{"compound": "CHCC(CH)CHC on the (101̄5) surface of ruthenium", "method": "optB88-vdW//rev-vdW-DF2", "remark": "the same calculation in rev-vdW-DF2 missed its lab check", "formation energy referenced to gas-phase CH₄ and H₂ [eV]": 6.09}
{"compound": "interstitial H near the interface of monoclinic HfO2(001) on amorphous SiO2", "system": "0.9 Å into the amorphous SiO2 from interface 1, bonded to 1 O at charge +1, bonded to 1 Si at charge -1, Fermi level at the VBM of monoclinic HfO2, against H2 molecules", "method": "r²SCAN", "remark": "one site in one model; not checked against measurements", "formation energy (q = +1) [eV]": -2.83, "formation energy (q = -1) [eV]": 4.13}